Computed values

| formula | space group | theory | result |
|---|---|---|---|
| Al$_{3}$Fe$_{3}$Mn$_{2}$ | Immm, #71 | r²SCAN | average second-order on-site IFC of Mn atoms 144 N/m; average second-order on-site IFC of Fe atoms 136 N/m; average second-order on-site IFC of Al atoms 144 N/m |
| GaMn | R-3m, #166 | r²SCAN | average second-order on-site IFC of Mn atoms 126 N/m; average second-order on-site IFC of Ga atoms 92 N/m |
| Co$_{4}$Ga$_{5}$Mn | P4/mmm, #123 | r²SCAN | average second-order on-site IFC of Mn atoms 115 N/m; average second-order on-site IFC of Co atoms 140 N/m; average second-order on-site IFC of Ga atoms 153 N/m |
| B | Pnnm | r²SCAN | average second-order on-site IFC of B atoms 341 N/m |
| AuI$_{4}$Li | P2$_{1}$/c, #14 | r2SCAN+rVV10 | average second-order on-site IFC of Li atoms 16 N/m; average second-order on-site IFC of Au atoms 169 N/m; average second-order on-site IFC of I atoms 65 N/m |
| Nd$_{4}$O$_{7}$Se$_{3}$Si$_{2}$ | I4$_{1}$/amd, #141 | r²SCAN | average second-order on-site IFC of Nd atoms 161 N/m; average second-order on-site IFC of Si atoms 694 N/m; average second-order on-site IFC of O atoms 277 N/m; average second-order on-site IFC of Se atoms 104 N/m |
| MgO$_{6}$PdTe | P-31c, #163 | r²SCAN | average second-order on-site IFC of Mg atoms 101 N/m; average second-order on-site IFC of Pd atoms 678 N/m; average second-order on-site IFC of Te atoms 704 N/m; average second-order on-site IFC of O atoms 252 N/m |
| SrCaLaSbO6 | Pc | r²SCAN | average second-order on-site IFC of Sr atoms 115 N/m; average second-order on-site IFC of Ca atoms 177 N/m; average second-order on-site IFC of La atoms 177 N/m; average second-order on-site IFC of Sb atoms 587 N/m; average second-order on-site IFC of O atoms 176 N/m |